We ran DFT-r2SCAN on MnNiP2 (Pmc2_1) and found that its calculated band gap is 0.0 eV.

We ran r2SCAN+rVV10 on CuAlTe2 (I-42d) and found that its density is 5.31 g/cm³, its energy above competing phases is -32 meV/atom and its cohesive energy is 3.62 eV/atom. When it is measured, the density is 5.5 g/cm³ (chalcopyrite).

When Al18Co8GeMn9 (C2/m) is calculated with DFT-r2SCAN, the largest atomic moment is 3.13 μB, the magnetisation is 0.59 T, the size of the spin polarisation at Fermi level is 15 % and the lead of parallel spins over the best other order is 39 meV per magnetic atom.

When BaIn2Sb4 (Pnma) is calculated with DFT-HSE06, the calculated least direct gap is 0.65 eV. In experiments on it, the band gap is 0.1 eV (approximate).

We ran r2SCANh on Ge23SbO48 (C2) and found that its formation energy is -1.7 eV per atom.

We ran r2SCAN+rVV10 on a neutral gallium vacancy defect (VGa) in chalcopyrite AsGa2Sb and found that its energy of a vacancy of the least electronegative element is 2.65 eV and its change of the net moment by a vacancy is 0.00 μB.

When barium divanadate (P-1) is calculated with a learned potential, on slabs that it relaxed and DFT didn't, the mean surface energy of the equilibrium shape, from slabs that a learned potential relaxed and DFT didn't is 0.56 J/m², the share of the equilibrium shape on its main form of face, from slabs that a learned potential relaxed and DFT didn't is 30 %, the flatness of the equilibrium shape, from slabs that a learned potential relaxed and DFT didn't is 1.08, the elongation of the equilibrium shape, from slabs that a learned potential relaxed and DFT didn't is 1.038 and the sphericity of the equilibrium shape, from slabs that a learned potential relaxed and DFT didn't is 0.85.

When GaLaSe2 (Pm) is calculated with HSE06+D3, the calculated least direct gap is 1.64 eV, the calculated band gap with spin-orbit coupling is 0.85 eV, the density is 6.50 g/cm³ and the energy above competing phases is -2 meV/atom.

When the (210) surface of CaSmGa (Pnma) is calculated with RPBE, the adsorption energy of N by RPBE is -1.79 eV.

When AgGaSeTe (I2_12_12_1) is calculated with DFT-r2SCAN, the bulk modulus is 50 GPa.

We ran r2SCAN+rVV10 on the (100) surface of Cs2Sn2O3 (Pnma) and found that its surface energy is 0.2 J/m².

When the (001) surface of Sr23CaHf4O32 (Cmmm) is calculated with DFT-r2SCAN, the surface energy is 0.7 J/m².

When HgMgS2 (I-42d) is calculated with DD-RSH-CAM with spin-orbit coupling, the calculated excess of the least direct gap over the band gap by DD-RSH-CAM is 0.00 eV.

We ran DFT-r2SCAN on a neutral N vacancy in Zr2GeN (P63/mmc) (N-rich) and found that its formation energy is 4.0 eV.

We ran DFT-r2SCAN on AuBe2Rh (Fm-3m) and found that its formation energy is -0.4 eV per atom.

When Ag24O32RhSb7 (P1) is calculated with DFT-r2SCAN, the volume is 14 Å³ per atom.

We ran DFT-r2SCAN on Fe4NbSc (F-43m) and found that its density is 7.10 g/cm³, its energy above competing phases is 7 meV/atom, its cohesive energy is 4.96 eV/atom and its states at Fermi level is 0.70 per eV per atom.

We ran DFT-r2SCAN on Ta7Nb8C16Te (P-1) (no spin) and found that its volume is 11 Å³ per atom.

We ran DFT-r2SCAN on BiSSc2 (R-3m) and found that its bulk modulus is 80 GPa.

When magnesium hexafluorostannate (R-3) is calculated with r2SCAN+rVV10, the density is 4.21 g/cm³, the energy above competing phases is -87 meV/atom and the cohesive energy is 4.54 eV/atom.

When CdHf4N3 (P63/mmc) is calculated with DFT-r2SCAN, the formation energy is -1.4 eV per atom.

We ran DFT-r2SCAN on FeMo16Ni31 (Fmm2) (spin-unpolarized) and found that its formation energy is 0.0 eV per atom.

When a neutral oxygen vacancy defect (VO) in O24TeW7 (P1) is calculated with DFT-r2SCAN, the change of the net moment by a vacancy is 0.00 μB.

We ran r2SCAN+rVV10 on ReTiW (I4mm) and found that its magnetic moment is 0.0 μB per atom.